Simulation summary

Ge1 Y2 (P-62m) | r²SCAN | density: 5.36 g/cm³ | energy above competing phases: 38 meV/atom | cohesive energy: 4.83 eV/atom | states at Fermi level: 0.32 per eV per atom
Ag1 Te2 (Pa-3) | r²SCAN | density: 6.98 g/cm³ | energy above competing phases: 16 meV/atom | cohesive energy: 2.51 eV/atom | states at Fermi level: 0.59 per eV per atom
Mg3 O4 Zn1 (Cm) | r2SCAN+rVV10 | density: 3.58 g/cm³ | energy above competing phases: 98 meV/atom | cohesive energy: 4.90 eV/atom
Cd1 N2 W1 (P6₃/mmc) | r²SCAN | density: 10.66 g/cm³ | energy above competing phases: 142 meV/atom | cohesive energy: 4.86 eV/atom | states at Fermi level: 0.23 per eV per atom
Hg4 S3 Se1 (R3m) | r²SCAN | density: 7.55 g/cm³ | energy above competing phases: 29 meV/atom | cohesive energy: 1.87 eV/atom | states at Fermi level: 0.01 per eV per atom
Co2 Ge7 Lu3 (Cmmm) | r²SCAN | density: 9.14 g/cm³ | energy above competing phases: 49 meV/atom | cohesive energy: 4.62 eV/atom | states at Fermi level: 0.46 per eV per atom
C2 V5 (C2/m) | r²SCAN | density: 5.85 g/cm³ | energy above competing phases: 61 meV/atom | cohesive energy: 5.94 eV/atom | states at Fermi level: 0.52 per eV per atom
BeCdSn2P4 (I-4) | r2SCAN+rVV10 | density: 4.49 g/cm³ | energy above competing phases: 23 meV/atom | cohesive energy: 3.49 eV/atom
AgSbCl4 (P2/c) | r2SCAN+rVV10 | density: 3.82 g/cm³ | energy above competing phases: 47 meV/atom | cohesive energy: 2.76 eV/atom
tetragonal tungsten bronze Sr₃Nb₅O₁₅ | HSE06 | density: 5.29 g/cm³ | energy above competing phases: 41 meV/atom
Ge4 Hf4 Nb1 (Pnma) | r²SCAN | density: 11.18 g/cm³ | energy above competing phases: -26 meV/atom | cohesive energy: 6.03 eV/atom | states at Fermi level: 0.38 per eV per atom
Bi1 Te1 (Fm-3m) | r2SCAN+rVV10 | density: 8.40 g/cm³ | energy above competing phases: 159 meV/atom | cohesive energy: 2.60 eV/atom | states at Fermi level: 0.70 per eV per atom; vs experiment: Bi1 Te1 (tsumoite, P-3m1): density = 8.16 g/cm³ (measured specific gravity)